Computed values

NaOsO3 (space group R-3) by PBE -> magnetisation μ0M in PBE 0.00 T
K2TcCl6 (space group P-3m1) by PBE -> magnetisation μ0M in PBE 0.00 T
cubic double perovskite Sr2MnTeO6 by PBE -> magnetisation μ0M in PBE 0.00 T
Mn6Be7 (space group R-3m) by PBE -> magnetisation μ0M in PBE 0.00 T
CrCl3 (space group P63/mcm) by PBE -> magnetisation μ0M in PBE 0.00 T
K2AuCrF6 (space group P-3m1) by PBE -> magnetisation μ0M in PBE 0.20 T